First-principles data

DFT-r2SCAN predicts that yttrium indium oxide [P6_3cm] has an ω_LO,max of 650 1/cm.